DFT results

| Formula | System | Functional | Remark | Electronic adsorption energy ΔE_ads, exothermic negative [eV] |
|---|---|---|---|---|
| HfCp2Cl2 adsorbed on amorphous SiO2 with 2.1 OSiMe3 and 2.1 OH per nm² | coverage 0.69 per nm², intact | rev-vdW-DF2//r2SCAN+rVV10 | not checked against measurements; one small patch, and a learned potential made the glass; the surface is metastable, as it has a lower form | -0.85 |